MgNi<sub>5</sub>Be<sub>4</sub> [#123] by r2SCAN meta-GGA => volume 9.6 Å³ per atom